Computed values

Fe migration by the interstitial mechanism in HfZrO4 (space group Pc) (an ordered alloy, path: the lowest for long-range travel along one line, charge 0) was studied in hybrid DFT (HSE06) (remark: a rival form or path lies close; not checked against measurements), where its migration volume (positive if pressure raises the barrier) equals 2.6 Å³.

oxygen interstitial defect in amorphous In-Ga-Zn oxide of metal composition In:Ga:Zn = 2:1:3 (at a site where it rests at charge 0 as a peroxide ion, with O bonded to In at 2.16 Å, In at 2.25 Å, In at 2.29 Å, and O bonded to Zn at 2.07 Å, Zn at 2.10 Å) was studied in DFT (r2SCAN) (remark: a learned potential made the glass; not checked against measurements, and a related check on crystals missed; a single hole may be bound too weakly; one site in one model; a lower form of another sort isn't counted), where its transition level below conduction band (0/-1) equals 0.30 eV and its transition level above valence band (0/-1) equals 0.83 eV.

Within PBE0-D3(BJ), the gas-phase reaction Ta(NEt)I3 → Ta(NEt)I2 + I is found to have a bond dissociation enthalpy at 298 K of 332.4 kJ/mol and a reaction entropy at 298 K and 1 bar of 155 J/(mol K).

Within rev-vdW-DF2, cyclo[CCHCHCHCH] on the Si termination of PtSi(011) (axis setting b < a < c) (remark: this method missed its lab check) is found to have a formation energy (against CH4(g) and H2(g)) of 5.34 eV.

Within DFT (r2SCAN), an O atom (bonded to 3 In; to 3 In and 1 Ga without the defect; 2.63 Å from the defect) at an O vacancy (charge +2; the missing O was bonded to 1 In, 1 Ga and 1 Zn; nearest metals Zn at 2.2 Å, Ga at 2.5 Å, In at 2.7 Å, Ga at 3.2 Å and In at 3.4 Å) in amorphous InGaZnO4 (cooled at 3 K/ps) (remark: not checked against measurements; a learned potential made the glass; without the cell's charged background, about 0.2 eV higher per unit of positive charge; with the core hole its sign may differ) is found to have an initial-state O 1s binding-energy shift (relative to its element's mean in the defect-free film) of 0.22 eV and an initial-state O 1s binding-energy shift (relative to the same atom without the defect) of -0.10 eV.

Within HSE06 on r2SCAN geometries, Sb-substituted Si3Ge (P-4m2, 3.12% of Ge atoms replaced, dopant density 3.8×10²⁰ cm⁻³) (neutral dopants arranged periodically in an ordered alloy, fixed undoped r2SCAN cell, without spin-orbit interaction) (remark: this method missed its lab check) is found to have an optical effective mass along c (undoped host with as many electrons in rigid bands) of 0.350 m_e and an optical effective mass perpendicular to c (undoped host with as many electrons in rigid bands) of 0.470 m_e.

An O atom (bonded to 1 In and 3 Zn; to 4 Zn without the defect; 3.23 Å from the defect) at an O vacancy holding two H (charge +2; as one H on metal and a hydroxyl; the missing O was bonded to 1 In and 3 Zn; nearest metals Zn at 1.9 Å, Zn at 1.9 Å, In at 2.4 Å, Zn at 2.5 Å and Zn at 3.0 Å) in amorphous In-Zn oxide (In:Zn = 1:3) was studied in DFT (r2SCAN) (remark: such values missed their lab check; a learned potential made the glass), where its quadrupole coupling C_Q of ¹⁷O equals -2.18 MHz and its field-gradient asymmetry η equals 0.41.

A Ta atom (in C8H24N4Ta; bonded to 4 N, and to Si of the surface) of reacted Ta(NMe2)5 (split into C6H18N3Ta (on Si) and 2 × C2H6N (on Si)) on bare Si(100), with buckled dimers (p(2×2)) (coverage 0.85 per nm²) was studied in r2SCAN ΔSCF on r2SCAN+rVV10 geometries (remark: not checked against measurements; other products may be lower; less sure, as electrons probably drifted into a level that the hole pulls down; less sure for a transition metal in a compound), where its core-level Ta 4f7/2 binding-energy shift (relative to Ta bonded to 5 N in gaseous Ta(NMe2)5) equals 0.80 eV and its final-state (screening) part of the Ta 4f7/2 shift (relative to Ta bonded to 5 N in gaseous Ta(NMe2)5) equals -1.77 eV.